| Crystal | Space group | lab value | Theory | Result |
|---|---|---|---|---|
| Ba5Cu | Cm | - | DFT (r2SCAN) | states at the Fermi level per eV per atom of its element (Ba 5d) 0.53; states at the Fermi level per eV per atom of its element (Cu 3d) 0.017 |
| Ac(OH)2Br | P21/m | - | r²SCAN shifted to the HSE06 gap | onset of direct absorption at 1 per μm 5.81 eV; calculated onset above band gap 0.04 eV; onset of direct absorption at 10 per μm 6.67 eV; direct absorption at 589 nm 0.00 per μm; efficiency of an ideal solar cell 0.5 μm thick by direct absorption 0.0 % |
| KSi | I4_1/acd | - | DFT (r2SCAN) | shear modulus 11.5 GPa; Young's modulus 28.7 GPa; Poisson ratio 0.25; density 1.85 g/cm³; hydrostatic bulk modulus 18.8 GPa; universal anisotropy index 0.06 |
| alpha-GaF3 | - | - | DFT (r2SCAN) | electron density of states mass 0.51 m_e; effective density of conduction states at 300 K 9.2e+18 per cm³; hole mass 8.6 m_e; hole density of states mass 20 m_e; effective density of valence states at 300 K 2.2e+21 per cm³; distance to the next valence band 0.00 eV |
| Rb2NaZnBi2 | Ibam | - | r²SCAN+rVV10 | net moment 0.11 μB/atom |
| AcAlH6 | R-3m | - | r²SCAN shifted to the HSE06 gap | refractive index at long wavelengths 2.15; electronic permittivity 4.62; refractive index at 589 nm 2.23; birefringence at long wavelengths 0.032; birefringence at 589 nm 0.032; Abbe number 21 |
| CsBr4Cl | I4_1/amd | - | r²SCAN+rVV10 | calculated least direct gap 1.83 eV |
| RuTaO4 | I41md | - | DFT (r2SCAN) | mean Bader basin volume (Ru) 11.5 Å³; mean Bader basin volume (Ta) 9.1 Å³; mean Bader basin volume (O) 11.7 Å³ |
| Sr2BiSbO6 | P2_1/c | - | r²SCAN shifted to the HSE06 gap | refractive index at long wavelengths 2.10; electronic permittivity 4.41; refractive index at 589 nm 2.17; birefringence at long wavelengths 0.016; birefringence at 589 nm 0.017; Abbe number 20 |
| ordered ZnSnSb1.5P0.5 | C2 | - | r²SCAN+rVV10 | elastic constant (C11) 94.3 GPa; elastic constant (C12) 41.0 GPa; elastic constant (C13) 30.1 GPa; elastic constant (C22) 82.3 GPa; elastic constant (C23) 42.5 GPa; elastic constant (C33) 93.6 GPa |
| Sc12Ni6Cu | Im-3 | - | DFT (r2SCAN) | plasma frequency 1.40 eV; rms Fermi velocity 1.20 ×10⁵ m/s; resistivity times mean free path 33.1 ×10⁻¹⁶ Ω m²; spin polarisation of current -34 % |
| HfSnAs2 | P-6m2 | - | DFT (r2SCAN) | elastic constant (C11) 117 GPa; elastic constant (C12) 35.2 GPa; elastic constant (C13) 31.7 GPa; elastic constant (C33) 129 GPa; elastic constant (C44) 44.6 GPa |
| BiMnIn2S6 | P-1 | - | DFT (r2SCAN) | elastic constant (C24) 0.7 GPa; elastic constant (C25) 4.0 GPa; elastic constant (C26) -7.7 GPa; elastic constant (C34) -3.5 GPa; elastic constant (C35) -3.1 GPa; elastic constant (C36) 4.9 GPa |
| ordered Zr0.5Ti0.5B2 | Immm | - | DFT (r2SCAN) | mean Bader basin volume (Zr) 11.2 Å³; mean Bader basin volume (Ti) 9.0 Å³; mean Bader basin volume (B) 9.1 Å³ |
| CsNO2 | P3121 | CsNO2 (cubic, Pm-3m): density 3.5 g/cm³ | DFT (r2SCAN) | shear modulus 7.7 GPa; Young's modulus 20.3 GPa; Poisson ratio 0.32; density 3.70 g/cm³; hydrostatic bulk modulus 18.4 GPa; universal anisotropy index 0.15 |
| Y8P3NS4 | R-3m | - | DFT (r2SCAN) | elastic constant (C11) 187 GPa; elastic constant (C12) 48.4 GPa; elastic constant (C13) 62.6 GPa; elastic constant (C33) 162 GPa; elastic constant (C44) 81.7 GPa; elastic constant (C14) -21.6 GPa |
| Mg2ZrZn4 | Immm | - | DFT (r2SCAN) | width of hyperbolic range 0.00 eV; mean interband ε2 from 800 to 2500 nm 46 |
| K2U3O8(TeO3)2 | P-1 | - | DFT (r2SCAN) | shear modulus 21.6 GPa; Young's modulus 53.4 GPa; Poisson ratio 0.24; density 5.89 g/cm³; hydrostatic bulk modulus 26.4 GPa; universal anisotropy index 2.9 |
| C22H10O4 | P-1 | - | r²SCAN+rVV10 shifted to the HSE06 gap | calculated onset above band gap 0.13 eV; onset of direct absorption at 10 per μm 3.10 eV; direct absorption at 589 nm 0.00 per μm; efficiency of an ideal solar cell 0.5 μm thick by direct absorption 7.6 % |
| Ba2Ag4SnBi3 | P-4m2 | - | r²SCAN+rVV10 | field gradient Vzz (Ba) 2.65 ×10²¹ V/m²; field gradient's asymmetry (Ba) 0.63; quadrupole coupling size (Ba) 15.1 MHz; highest NQR line (Ba) 8.06 MHz; field gradient Vzz (Sn) -21.8 ×10²¹ V/m²; field gradient's asymmetry (Sn) 0.00 |
| HgTlPbAs | P3m1 | - | r²SCAN+rVV10 | energy of formation 0.04 eV/atom |
| CaZrZn17 | R3m | - | DFT (r2SCAN) | unscreened plasma energy of free electrons 3.81 eV; lowest plasmon 12.48 eV; plasmonic quality −ε1/ε2 at 633 nm 0.04; sunlight absorbed by an opaque piece 35 %; daylight through a 10 nm film 14 %; width of hyperbolic range 0.00 eV |
| EuAuIn2 | Cmcm | - | DFT (r2SCAN) | colour CIELAB (L*) 80; colour CIELAB (a*) -1; colour CIELAB (b*) -1; colour CIELAB (C*) 1 |
| Hf6Ni7Al16 | Fm-3m | - | DFT (r2SCAN) | bulk modulus 146 GPa |